## c-elemental silicon, (Vac_{Si}–Vac_{Si}) defect complex, charge +1, spin 1/2, about C2h symmetry, nucleus: Si with 3 Si at 2.33 to 2.34 Å, with the most spin, mean of 2 alike
PBEsol on HSE06 geometries results
remark: the ground state is unsure; not the lowest state that a search found
Voronoi spin population of the atom: 0.255 electrons